Calculated properties

ordered Si0.5Ge0.5 (space group F-43m), recoiling Si atom, primary knock-on atom with 4 bonds to Ge, given 20.6 eV of kinetic energy along [-1 -0.72 0.65], 11° from head-on with a bonded neighbor, aimed 0.5 Å wide of the Ge atom 2.4 Å ahead, one 144-atom simulation at 0 K by r2SCAN molecular dynamics => number of vacant Ge sites left 0.00, number of vacant Si sites left 1, number of atoms left out of place (interstitial, shifted or on another element's site) 2, number of atoms that took a like atom's site 0.00, final distance of the struck atom from its site 2.1 Å